DFT results

According to r2SCAN+rVV10, vanadium antimonate (P2₁/c) has a bulk modulus K of 28 GPa. At the r2SCAN level, FeMnYO₄ (Pnma) shows a bulk modulus K of 129 GPa. At the r2SCAN level, disodium disilicate (P2₁/c) shows a bulk modulus K of 49 GPa. At the PBEsol level, TlVMoO6 (P-1) shows a bulk modulus K of 41 GPa. At the r2SCAN+rVV10 level, Bi₂InLiCs₂ (P4̄m2) shows a bulk modulus K of 19 GPa. At the r2SCAN level, Mo2GeB2 (I-4m2) shows a bulk modulus K of 211 GPa. At the r2SCAN level, Th₃As (Pbcm) shows a bulk modulus K of 64 GPa. According to r2SCAN, AlLiSi₂N₄ (Pmn2₁) has a bulk modulus K of 191 GPa. At the r2SCAN level, IrRh₅As₃ (Amm2) shows a bulk modulus K of 194 GPa. At the r2SCAN level, La₄TlKO₄Te₃ (Cmmm) shows a bulk modulus K of 42 GPa. At the r2SCAN+U+rVV10 level, CaPbBi2Mn4Al2O16 (P1) shows a bulk modulus K of 111 GPa. According to r2SCAN, Ca2HfTiO6 (R-3) has a bulk modulus K of 144 GPa. At the r2SCAN level, GaBe₂CuSe₄ (I4̄) shows a bulk modulus K of 75 GPa. According to r2SCAN, La₉B₃C₆I₅ (Pmmn) has a bulk modulus K of 51 GPa. At the r2SCAN level, ScSeS (C2/m) shows a bulk modulus K of 70 GPa. According to r2SCAN, Mn4CoCSb4 (I4/m) has a bulk modulus K of 49 GPa.